Simulation summary

Crystal & Theory & Interface energy [J/m^2] \\
\hline
GdB2/InP(001) & DFT (r2SCAN) & -0.32 \\